- Pb4TeS3 [Pm-3m]: r2SCAN (remark: doubtful: the cell and its end members may not have kept one structure) energy of mixing ΔE_mix (reference states: PbS and PbTe, both in space group Fm3̄m) 76.01 meV/atom